First-principles data

(100)-oriented CaPdPtGe$_2$ surface (I$\bar{4}$m2), 8.6 Å thick layer by PBEsol → work function 4.1 eV
TiVAl$_2$, (100) film, thickness ≈ 8 Å, indexed as {110} in the underlying tetragonal cell by r²SCAN-L → work function 4.2 eV
(0001)-oriented Mg$_4$NiCu$_2$ surface (R$\bar{3}$m), 21.0 Å thick layer by LDA → work function 3.5 eV
YPd$_6$Zn$_5$, (010) film, thickness ≈ 12 Å, indexed as {110} in the underlying tetragonal cell, Li substituted for the outermost Pd by r2SCAN → work function 3.7 eV
ZrTiSe$_2$Te$_2$, neutral selenium vacancy (VSe) in a sheet, 36-atom supercell by LDA → work function 5.1 eV
TiRu2Ge, (110) film, about 8 Å thick, with Pb for the outermost Ge by r2SCAN → work function 4.1 eV
OsGa2 (Fddd), (001) surface, 10.9 Å film by WC → work function 4.7 eV
(100)-oriented LaRuFeSi$_2$ surface (I$\bar{4}$m2), 8.2 Å thick layer by r2SCAN (remark: doubtful) → work function 3.9 eV